{"compound": "F interstitial in amorphous In-Ga-Zn-O (In:Ga:Zn = 5:1:3)", "system": "at a site where it rests at charge -1 as a fluoride ion, with F bonded to In at 2.17 Å, Zn at 2.20 Å, Zn at 2.23 Å, Fermi level at the conduction band minimum, against ½F2", "method": "DD-PBE0", "remark": "a learned potential made the glass; not checked against measurements; one site in one model", "defect formation energy E^f[X^q] for q = -1 [eV]": -3.07}
{"compound": "Zn-substituted GaN (P63mc, Ga-site dopant fraction 2.78%, dopant concentration 1.2×10²¹ cm⁻³)", "system": "periodic array of neutral dopants, at the undoped r2SCAN lattice, no spin-orbit coupling", "method": "LAK on r2SCAN geometries", "remark": "not checked against measurements", "Fermi level penetration into the valence band (rigid bands of the pure host, same hole density) [eV]": 0.159, "rigid-band density of states at the Fermi level of the undoped host at the same hole concentration [per eV per cm³]": 1.2e+22}
{"compound": "decomposition of the HF adsorbate to F and H adatoms on silicon-terminated tetragonal WSi2(112)", "method": "rev-vdW-DF2", "F-H separation at the saddle point for the dissociating bond [Å]": 1.14, "magnitude of the imaginary frequency at the transition state in the rigid-slab approximation [cm-1]": 646, "net Bader charge of the adsorbate at the transition state [e]": -0.38, "ΔZPE‡ (forward) [eV]": -0.12}
{"compound": "gas-phase reaction B(iBu)3 → B(iBu)2 + iBu", "method": "PBE0-D3(BJ)", "remark": "not checked against measurements", "bond-breaking enthalpy at 298 K [kJ/mol]": 399.2, "ΔrS(298 K, 1 bar) [J/(mol K)]": 221}
{"compound": "clean C54-TiSi2(001)", "system": "reaction Hf(NMe2)4 → Hf(NMe2)3* + NMe2* (Hf(NMe2)4 = tetrakis(dimethylamido)hafnium) at a full inhibitor layer of bis(dimethylamino)dimethylsilane (bound by SiMe2(NMe2)2 → SiC4H12N* + C2H6N*; 1.3 per nm²), 1.57 nm² cell", "method": "r2SCAN+rVV10", "remark": "not checked against measurements; a product has no bond to the surface, and might desorb; the inhibitors move aside, over an unknown barrier; the slab has a lower form", "reaction energy to the adsorbed products, relative to the separated reactants [eV]": 1.76}
{"compound": "surface dissociation step AlClI3* + * → AlClI2* + I* on Al/Ni-terminated NiAl(110)", "method": "harmonic transition-state theory on RPBE//rev-vdW-DF2", "remark": "an adsorbate has partly split; the saddle has no imaginary mode on a rigid slab", "lg(k_fwd/s⁻¹) at 200 °C": 12.3, "lg(k_fwd/s⁻¹) at 300 °C": 12.3, "lg(k_fwd/s⁻¹) at 400 °C": 12.3}
{"compound": "c-[CCH2CH2CHCCH2CH2CH]* + O* → c-[CCH2CH2CHCCHCH2CH]* + OH* on Ir(111)", "method": "r2SCAN+rVV10//rev-vdW-DF2", "remark": "not checked against measurements", "reaction energy with each species adsorbed separately [eV]": -0.14}
{"compound": "antipolar orthorhombic Pbca ZrO2 with a germanium cation fraction of 6.25%", "system": "clamped to the polar phase's (111) plane at +1% biaxial strain, in its own lowest orientation, one quasi-random Zr30Ge2O64 cell", "method": "PBEsol", "remark": "not checked against measurements", "shortest cell edge in the pseudocubic setting [Å]": 5.043, "second-longest pseudocubic lattice parameter [Å]": 5.091, "longest pseudocubic axis [Å]": 5.255}
{"compound": "amorphous SiO2 surface with OH at an areal density of 4.1 nm⁻²", "system": "C atom (in C2H5Ga; bonded to 2 H, C and Ga) of the adsorbed product of the step O-H* + O-GaEt2* → (O)2GaEt* + C2H6 (earlier: GaEt3 binds at O-H and loses Et as C2H6), coverage 0.69 per nm²", "method": "HSE06 ΔSCF on r2SCAN+rVV10 geometries", "remark": "its lab check passed, but had no case like this; one small patch, and a learned potential made the glass; the surface is metastable, as it has a lower form; the product may have lower forms", "C 1s core ionization energy (relative to the vacuum level of the surface with no adsorbate, calibrated using one experimental peak) [eV]": 290.54}
{"compound": "crystalline Co(C5H5)2", "system": "molecular crystal, space group P21/c, 2 formula units per primitive cell, hypothetical packing copied from the Fe analogue", "method": "PBE0-D4//rev-vdW-DF2", "remark": "the same calculation in rev-vdW-DF2 missed its lab check on differences between like compounds", "electronic sublimation energy (no vibrational corrections) [kJ/mol]": 74.1, "molar sublimation enthalpy Δ_subH_m(298 K) [kJ/mol]": 68.6, "static sublimation energy (D4 dispersion term only) [kJ/mol]": 79.7}
{"compound": "gas-phase reaction CH3CH2SH + Si(NH2)(OSiH3)3 → NH3 + Si(OSiH3)3(SCH2CH3)", "system": "second reactant: a molecular model of an amino group on oxide; surface modeled: silicon oxynitride", "method": "PBE0-D3(BJ)//ωB97X-D3(BJ)", "remark": "not checked against measurements", "enthalpy change from reactants to products at 298 K [kJ/mol]": 3.1}
{"compound": "amorphous InGaZnO4", "system": "In atom (with a share of the trapped electrons; neighbours O at 2.10, 2.11, 2.23 and 2.36 Å; nearest metal In at 2.70 Å; 1.76 Å from the defect) at an O vacancy (charge 0; the missing O was bonded to 2 In and 1 Zn; nearest metals In at 1.8 Å, In at 1.8 Å, Zn at 2.9 Å, Zn at 3.4 Å and Ga at 3.6 Å)", "method": "r2SCAN", "remark": "such values missed their lab check, which had only other elements; a learned potential made the glass", "QCC C_Q for In-115 [MHz]": -319, "EFG asymmetry parameter η": 0.83}
{"compound": "gas-phase DI channel e⁻ + TiF4(OH2) → 2e⁻ + TiF3(OH2)⁺ + F", "method": "r2SCAN-D4//ωB97X-D3(BJ)", "remark": "not checked against measurements", "minimum energy thermochemically required for the reaction at 0 K [eV]": 12.98}
{"compound": "amorphous InGaO_x (In/Ga = 3/1)", "system": "O atom (bonded to 4 In at 2.10 to 2.30 Å), defect-free, quenched sample 3", "method": "HSE06 on r2SCAN geometries", "remark": "such values missed their lab check; a learned potential made the glass", "¹⁷O QCC (C_Q) [MHz]": 2.78}
{"compound": "Rb–Ta pair (neutral atoms, isolated)", "system": "lowest electronic state found, relative to the separate atoms", "method": "scalar-relativistic LDA", "remark": "not checked against measurements", "interatomic potential at 0.35 Å [eV]": 9158.1, "interatomic potential at 0.4 Å [eV]": 6265.9, "interatomic potential at 0.45 Å [eV]": 4419.7, "interatomic potential at 0.5 Å [eV]": 3159.8, "interatomic potential at 0.6 Å [eV]": 1651.4, "interatomic potential at 0.7 Å [eV]": 929.6}
{"compound": "gas-phase dissociative ionization e⁻ + RhMe2 → RhMe + CH3⁺ + 2 e⁻", "method": "r2SCAN-D4//ωB97X-D3(BJ)", "remark": "not checked against measurements; a ground state's spin is unsure", "minimum energy thermochemically required for the reaction at 0 K [eV]": 12.51}
{"compound": "an N dangling bond (backed by three Ga) near the interface of SiO2 on the polar faces of GaN", "system": "0.8 Å into the GaN from interface 2, the N face, (000-1), of GaN against SiO2, total charge 0, reaction: N• + H2 → N-H + H", "method": "r2SCAN", "remark": "one path at one site in one model; the reactants have a lower arrangement; only H's modes are counted; not checked against measurements", "zero-point energy correction to the forward activation energy, with hydrogen [eV]": -0.053, "ZPE(TS) − ZPE(initial state), D isotope [eV]": -0.038, "zero-point vibrational energy correction to the reverse activation barrier, ordinary hydrogen (¹H) [eV]": -0.045, "zero-point vibrational energy correction to the reverse activation barrier, deuterium isotope [eV]": -0.032, "zero-point energy of the products minus that of the reactants, with hydrogen [eV]": -0.008, "ΔE_ZPE (reaction, D) [eV]": -0.006}
{"compound": "amorphous InGaO_x (In/Ga = 1/1)", "system": "O atom (bonded to 2 In and 1 Ga; 3.32 Å from the defect) at interstitial H (charge -1; as H on metal; nearest metals In at 1.8 Å, Ga at 2.7 Å, In at 2.8 Å, Ga at 2.9 Å and Ga at 3.1 Å)", "method": "r2SCAN", "remark": "such values missed their lab check; a learned potential made the glass; usually not the lowest form at this charge", "¹⁷O QCC (C_Q) [MHz]": 5.57, "EFG asymmetry parameter η": 0.12}
{"compound": "TiAl", "space_group": "P4/mmm", "system": "free-standing 3.05 nm thick (001) film, indices of the four-atom cell, 15 atomic layers, both faces Al-terminated, 300 K, current along [100]", "method": "r2SCAN", "remark": "not checked against measurements", "ballistic conductance per unit width [G₀/nm]": 28.5, "ballistic Landauer conductance per cross-sectional area G/A [×10¹⁵ S/m²]": 0.724, "Sharvin conductance per unit area relative to the bulk value": 0.849, "relative conductivity σ/σ_bulk (constant-τ approximation, same τ for both)": 0.780}
{"compound": "cleavage of adsorbed cyclo[CH(SiI3)CHCHCHCH] into adsorbed cyclopentadienyl and adsorbed SiI3 on the mixed Co/Si-terminated CoSi(100) surface", "method": "harmonic transition-state theory on RPBE//rev-vdW-DF2", "lg(k_fwd/s⁻¹) at 200 °C": 7.6, "lg(k_fwd/s⁻¹) at 300 °C": 8.7, "lg(k_fwd/s⁻¹) at 400 °C": 9.4, "log10 kb (s⁻¹ per site, unit coverages) at 300 °C": -4.3, "log10 of the reactive sticking coefficient at 300 °C": -8.8}
{"compound": "bare TiN(100) vs. a-Al2O3, σ(OH) = 7.2 nm⁻²", "system": "initial uptake of tetrakis(dimethylamido)molybdenum after the inhibitor bis(dimethylamino)dimethylsilane (100 Pa; a layer with a one-molecule gap in each cell wherever it stays), precursor at 10 Pa", "method": "transition-state theory on optB88-vdW//r2SCAN+rVV10 (no better than guessing on published processes)", "remark": "r2SCAN+rVV10 missed its lab check on sticking probabilities; first steps on ideal surfaces, not a film's selectivity; one patch of a glass that a learned potential made; the slab has a lower form; this approach missed its lab check on selectivity; uptake on TiN(100) may be too high", "log₁₀ of the uptake-rate ratio of TiN(100) to Al2O3 at 150 °C": 0.0}
{"compound": "Si0.5Ge0.5(100)-2×1 surface with one hydrogen atom bonded to each end of every dimer", "system": "reaction Mo(CO)6 → Mo(CO)5* + CO, 1.22 nm² cell, gas at 10 Pa", "method": "transition-state theory on HSE06-D3(BJ)//r2SCAN+rVV10", "remark": "not checked against measurements; one random arrangement of the alloy", "activation energy from the local Arrhenius slope for gaseous product desorption at 250 °C [eV]": 0.15, "log10 of the rate coefficient for desorption of the gaseous product in s⁻¹ at 250 °C": 12.4}
{"compound": "polar o-phase ZrO2 (Pca2_1) doped with Y on 6.25% of cation sites, with 1.56% of the O sites vacant for charge compensation and a further 1.56% vacant uncompensated", "system": "stress-free, one quasi-random Zr30Y2O62 cell, uniform polarization reversal with the polar and spacer layers swapping roles", "method": "r2SCAN", "remark": "the same calculation in r2SCAN+rVV10 missed its lab check; real films switch at far lower fields", "theoretical intrinsic coercivity from the steepest slope of the polarization-reversal path, forward [MV/cm]": 7.1, "backward intrinsic coercive field (maximum-slope estimate from the switching path) [MV/cm]": 6.9}
{"compound": "adsorbate-free Mo (110) facet", "system": "C atom (bonded to H and 2 C, and to Mo of the surface; C-C 1.43 to 1.46 Å, C-surface Mo 2.21 Å; one of 2 alike) of intact adsorbed benzaldehyde, coverage 0.89 per nm²", "method": "r2SCAN ΔSCF on r2SCAN+rVV10 geometries", "remark": "not checked against measurements", "core-level C 1s binding-energy shift (relative to C bonded to H and 2 C in gaseous benzaldehyde, 1.38 and 1.39 Å from its heavy neighbours, after adding the adsorbate-free surface's work function) [eV]": -2.10, "initial-state part of the C 1s shift (relative to C bonded to H and 2 C in gaseous benzaldehyde, 1.38 and 1.39 Å from its heavy neighbours, after adding the adsorbate-free surface's work function) [eV]": 0.75, "final-state (screening) part of the C 1s shift (relative to C bonded to H and 2 C in gaseous benzaldehyde, 1.38 and 1.39 Å from its heavy neighbours, after adding the adsorbate-free surface's work function) [eV]": -2.85}
{"compound": "reaction VOBr(g) + e⁻ → VBr⁻(g) + O(g)", "method": "CCSD(T)//ωB97X-D3(BJ)", "remark": "not checked against measurements; some of this molecule's thresholds have a large triples correction; a ground state's spin is unsure", "minimum energy thermochemically required for the reaction at 0 K [eV]": 5.46}
{"compound": "the gas-phase reaction Ti(MeCp)(OiPr)3 → Ti(MeCp)H(OiPr)2 + Me2CO", "method": "ωB97M-V//PBE0-D3(BJ)", "remark": "not checked against measurements", "single-step enthalpy barrier at 298 K [kJ/mol]": 201.3, "single-step Gibbs free energy barrier at 298 K and 1 bar [kJ/mol]": 205, "single-step Gibbs free energy barrier at 500 K and 1 bar [kJ/mol]": 206, "single-step Gibbs free energy barrier at 700 K and 1 bar [kJ/mol]": 206}
{"compound": "adsorbate-free Co (0001) facet", "system": "surface Co atom (bonded to 9 Co, and to C of the adsorbate; level with the adsorbate-free surface's top heavy atom; one of 6 alike) beside reacted GaMe3 (split into CH3Ga (on Co) and 2 × CH3 (on Co)), coverage 1.19 per nm²", "method": "r2SCAN ΔSCF on r2SCAN+rVV10 geometries", "remark": "its lab check passed, but had no case like this; its calibration, in a metal, may not carry over; other products may be lower; about the mean of a spin-split line", "Fermi-referenced Co 2p3/2 XPS binding energy calibrated to a single measured peak [eV]": 778.36}
{"compound": "gaseous Ni(NMe2)2", "system": "name: bis(dimethylamido)nickel", "method": "ωB97M-V//ωB97X-D3(BJ)", "remark": "a ground state's spin is unsure", "ground state multiplicity M": 3}
{"compound": "an O vacancy in amorphous Ga-Zn oxide (Ga:Zn = 1:5)", "system": "mean over samples", "method": "HSE06", "remark": "a learned potential made the glass; not checked against measurements", "percolation threshold energy for long-range hopping above the most stable site, charge state +2 [eV]": 1.51}
{"compound": "CHCHCHCHCHO(a) → CHCHCHCCHO(a) + H(a) on the Cu(111) facet", "method": "rev-vdW-DF2", "remark": "not checked against measurements", "reaction energy with each species adsorbed separately [eV]": 0.50}
{"compound": "oxidative addition W(CO)5(g) + NH3(g) → WH(NH2)(CO)5(g)", "method": "ωB97X-D3(BJ)", "atomic charge of W in the first reactant from Hirshfeld population analysis [e]": 0.13, "r(N-H) for the reacting bond of reactant 2 [Å]": 1.01, "BO_Mayer(N–H) of the reacting bond in reactant 2": 1.00, "N Hirshfeld charge (reactant 2) [e]": -0.33}
{"compound": "GaAs", "space_group": "F-43m", "system": "recoiling As atom, bonded to 4 Ga, 144-atom cell at 0 K, kicked about 3° off [111], 68° from pointing at a bonded neighbour, on a line that passes 2.1 Å from the Ga atom 4.2 Å ahead, one trajectory after a recoil of 11.9 eV", "method": "RPBE on r2SCAN geometries", "remark": "not checked against measurements", "stored energy of the relaxed damage [eV]": 5.77}